Computed values

Compound	Case	Functional	Remark	Transition-state level on the energy profile, with the gas-phase reactant as zero [eV]
N2H4* → NH2NH* + H* on Ir(111) with 1.9 hfac ligands per nm² preadsorbed	1.61 nm² cell, hfac: hexafluoroacetylacetonate	optB88-vdW//rev-vdW-DF2	the same calculation in rev-vdW-DF2 missed its lab check on clean surfaces' barriers; the barrier may be too high, as the path starts above the reactants' lowest state; any barrier to entering the layer is left out	-1.15